DFT results

When N on Si's site in Si2ON2 [Cmc21] is calculated with HSE06, the triple acceptor level (−3/−2) above E_v is 4.52 eV and the triple acceptor level (−3/−2) below E_c is 2.07 eV.
When the N self-interstitial in orthorhombic Mg3WN4 [Pmn2_1, no. 31] is calculated with HSE06, the double donor level (+1/+2) above E_v is 0.38 eV, the double donor level (+1/+2) below E_c is 4.45 eV, the donor level (0/+1) above E_v is 1.36 eV, the donor level (0/+1) below E_c is 3.47 eV, the acceptor level (−1/0) above E_v is 2.91 eV and the acceptor level (−1/0) below E_c is 1.92 eV.
When As on Se's site in Rb2Pd3Se4 [Fddd] is calculated with HSE06, the donor level (0/+1) above E_v is 0.08 eV, the donor level (0/+1) below E_c is 1.55 eV, the acceptor level (−1/0) above E_v is 0.73 eV and the acceptor level (−1/0) below E_c is 0.89 eV.
When Sn substituting for In in tetragonal Ba3In2O6 [I4/mmm, no. 139] is calculated with DD-RSH-CAM, the donor level (0/+1) above E_v is 3.09 eV and the donor level (0/+1) below E_c is 0.01 eV.